Computed values

1. Al3RhIr2 (space group P4/mmm, #123): r2SCAN meta-GGA a 2.987 angstrom, unit-cell parameter c 8.965 angstrom
2. Cd2CaCs2S4 (space group C2/m, #12): r2SCAN meta-GGA a 16.05 angstrom, unit-cell parameter b 4.238 angstrom, unit-cell parameter c 8.144 angstrom
3. Bi2AuMg6 (space group P-62m, #189): r2SCAN meta-GGA a 7.635 angstrom, unit-cell parameter c 4.163 angstrom, density 6.011 g/cm³, avg. NN distance r_NN 2.818 angstrom, shortest interatomic contact 2.753 angstrom
4. PtCu2Al (space group I-4m2): r2SCAN meta-GGA a 3.763 angstrom, unit-cell parameter c 7.340 angstrom
5. CaF2 (space group Fm-3m), Bi substituting for Ca, 1 in 16: r2SCAN meta-GGA a 5.477 angstrom, ⟨d_NN⟩ (dopant site, 8-fold coordination) 2.511 angstrom, volume change per atom 2.127 %
6. Hf6C (space group P-31m, #162), substitutional Si impurity at the C site (Si_C), substituted fraction x = 1/4: r2SCAN meta-GGA a 5.625 angstrom, unit-cell parameter c 5.296 angstrom, ⟨d_NN⟩ (dopant site, 6-fold coordination) 2.494 angstrom, volume change per atom 2.896 %
7. Cu3NiCo2 (space group P3m1, #156): DFT (PBEsol) a 2.468 angstrom, unit-cell parameter c 24.65 angstrom
8. VNb8 (space group I4/mmm, #139), substitutional W impurity at the Nb site (W_Nb) (14-fold site), x_W = 6.25%: r2SCAN meta-GGA a 9.792 angstrom, unit-cell parameter c 3.264 angstrom, ⟨d_NN⟩ (dopant site, 14-fold coordination) 2.986 angstrom, volume change per atom -0.747 %
9. AuCaSrN (space group P2_1/m, #11), substitutional Mg impurity at the Ca site (Mg_Ca), substituted fraction x = 1/8: r2SCAN meta-GGA a 3.672 angstrom, unit-cell parameter b 4.872 angstrom, unit-cell parameter c 9.740 angstrom, ⟨d_NN⟩ (dopant site, 4-fold coordination) 2.278 angstrom, volume change per atom -1.321 %
10. Bi2SSeCl2 (space group P3m1), Y substituting for Bi (next to 3 Cl and 3 Se), 1 in 8: HSE06+D3 a 4.067 angstrom, unit-cell parameter c 12.43 angstrom, ⟨d_NN⟩ (dopant site, 6-fold coordination) 2.760 angstrom, volume change per atom 0.093 %
11. Hg2Cd3Se5 (space group Cm, #8): HSE06 hybrid DFT a 14.43 angstrom, unit-cell parameter b 13.07 angstrom, unit-cell parameter c 10.66 angstrom
12. NbVO5 (space group Pmn21): r2SCAN meta-GGA a 3.699 angstrom, unit-cell parameter b 4.029 angstrom, unit-cell parameter c 12.32 angstrom
13. Sc3NO3 (space group P2_1/m, #11), substitutional Cl impurity at the O site (Cl_O) (site 3 of 3), substituted fraction x = 1/12: r2SCAN meta-GGA a 6.055 angstrom, unit-cell parameter b 3.227 angstrom, unit-cell parameter c 8.661 angstrom, ⟨d_NN⟩ (dopant site, 5-fold coordination) 2.477 angstrom, volume change per atom 3.642 %
14. rock salt PbTe (space group Fm-3m, #225): r2SCAN meta-GGA a 6.535 angstrom; vs measured: a = 6.46 Å (single crystal, 300 K)
15. Sr3NaSb2H (space group Immm, #71): r2SCAN meta-GGA a 4.762 angstrom, unit-cell parameter b 4.947 angstrom, unit-cell parameter c 17.64 angstrom, density 4.239 g/cm³, avg. NN distance r_NN 2.873 angstrom, shortest interatomic contact 2.381 angstrom
16. Cu2ZnI4 (space group I-42m): HSE06 hybrid DFT a 6.163 angstrom, unit-cell parameter c 11.99 angstrom, density 5.105 g/cm³, avg. NN distance r_NN 2.640 angstrom, shortest interatomic contact 2.638 angstrom
17. Ga4TeS3 (space group Cm, #8), substitutional I impurity at the S site (I_S) (site 1 of 3), substituted fraction x = 1/12: r2SCAN+D3(BJ) a 16.37 angstrom, unit-cell parameter b 3.785 angstrom, unit-cell parameter c 6.474 angstrom, ⟨d_NN⟩ (dopant site, 3-fold coordination) 2.808 angstrom, volume change per atom 3.035 %
18. In2GaP2Sb (space group I-4m2), Zn substituting for In, 1 in 10: r2SCAN meta-GGA a 4.144 angstrom, unit-cell parameter c 18.23 angstrom, ⟨d_NN⟩ (dopant site, 4-fold coordination) 2.502 angstrom, volume change per atom -1.935 %
19. LaBr2, Cl substituting for Br in a sheet, 1 in 24: r2SCAN meta-GGA (remark: doubtful: the cells may differ in a second way, such as a distortion that only some of them made, so their differences needn't come from the stated change) a 4.133 angstrom, separation of the outermost nuclei along the surface normal 3.857 angstrom, ⟨d_NN⟩ (dopant site, 3-fold coordination) 2.896 angstrom, change in the in-plane area per atom -0.055 %
20. Rb2AgFeF6 (space group Fm-3m), Mg substituting for Ag, 1 in 4: r2SCAN meta-GGA (remark: not the ground state) a 8.541 angstrom, ⟨d_NN⟩ (dopant site, 6-fold coordination) 2.084 angstrom, volume change per atom -3.588 %
21. TiClI2 (space group Ama2, #40), substitutional Hf impurity at the Ti site (Hf_Ti), substituted fraction x = 1/8: r2SCAN+rVV10 (remark: doubtful: the cells may differ in a second way, such as a distortion that only some of them made, so their differences needn't come from the stated change) a 6.355 angstrom, unit-cell parameter b 7.060 angstrom, unit-cell parameter c 12.00 angstrom, volume change per atom 1.065 %
22. ZnCa3O (space group R-3m, #166), substitutional N impurity at the O site (N_O), substituted fraction x = 1/7: r2SCAN meta-GGA a 6.806 angstrom, unit-cell parameter c 8.336 angstrom, ⟨d_NN⟩ (dopant site, 6-fold coordination) 2.373 angstrom, volume change per atom 0.606 %
23. L12 Al3Ti (space group Pm-3m, #221), substitutional Re impurity at the Al site (Re_Al), substituted fraction x = 1/24: r2SCAN meta-GGA a 3.950 angstrom, ⟨d_NN⟩ (dopant site, 12-fold coordination) 2.750 angstrom, volume change per atom -0.432 %
24. ullmannite-type IrSbSe, substitutional Bi impurity at the Sb site (Bi_Sb), substituted fraction x = 1/8: r2SCAN meta-GGA a 6.246 angstrom, ⟨d_NN⟩ (dopant site, 4-fold coordination) 2.679 angstrom, volume change per atom 0.763 %